At the HSE06+rVV10 on r2SCAN+rVV10 geometries level, one Fe atom on suspended single-layer 1H-MoS2 with one O substituting for S on the upper side (remark: not checked against measurements) shows a permeation barrier through the sheet from the upper side, relative to the adsorption site where the atom lands of 3.00 eV and an Ea for penetration of the sheet from below, from the landing site of 2.80 eV. According to r2SCAN+rVV10, single Pd atom on free-standing ML 1H-WSe2 with one empty Se column (remark: not checked against measurements) has a penetration barrier through the sheet from the landing site of 2.96 eV.